| crystal | space group | method | result |
|---|---|---|---|
| Rh₅Ir₄Zn | P4/mmm | r2SCAN meta-GGA | states at Fermi level with spin-orbit coupling 1.02 per eV per atom; cohesive energy with spin-orbit coupling 5.42 eV/atom |
| ScGeTe | P4/nmm | r2SCAN meta-GGA | states at Fermi level with spin-orbit coupling 0.49 per eV per atom |
| Zr₄IrBi₂ | I4/mcm | r2SCAN meta-GGA | states at Fermi level with spin-orbit coupling 0.46 per eV per atom |
| Ag2GaSn | P4/mmm | r2SCAN meta-GGA | states at Fermi level with spin-orbit coupling 0.30 per eV per atom |